Computed values

Crystal, Symmetry, Case, Theory, Surface formation energy [J/m²]
RbSr(CO3)F, P-6m2, (10-10) surface, DFT-r2SCAN, 0.43
TiO(SO₄) (titanyl sulfate), "C2/c, monoclinic", (010) surface plane, r2SCAN+rVV10, 0.71
Ta₅Au, "Cmmm, orthorhombic", (010) surface plane, DFT-r2SCAN, 2.25
Nb₂Cu₃Ga, "P6₃/mmc, hexagonal", (213̄0) surface plane, DFT-r2SCAN, 2.10
orthorhombic strontium stannate, "Pnma, orthorhombic", (120) surface plane, r2SCAN+rVV10, 1.72
Zr₂Ga₃, "Fdd2, orthorhombic", (111) surface plane, DFT-r2SCAN, 1.77
Ta₄W, "I4/m, tetragonal", (210) surface plane, DFT-r2SCAN, 2.83
Ca₄Ag₃Zn, "Pmm2, orthorhombic", (103) surface plane, DFT-r2SCAN, 0.68